Calculated properties

## monoclinic HfO2 (P21/c), Ar migration by the interstitial mechanism, path: the lowest for long-range travel within one plane, charge 0
r²SCAN results
remark: not checked against measurements
ΔP_min, lowest principal value of the transition-state elastic dipole tensor less the orientational average of the ground-state one (P > 0 for expansion): -1.5 eV
intermediate principal value of the saddle-point elastic dipole tensor relative to the orientation-averaged ground state (positive = expansive): 14.8 eV
largest principal value of the saddle-point elastic dipole tensor relative to the orientationally averaged ground-state dipole tensor (positive for lattice expansion): 27.3 eV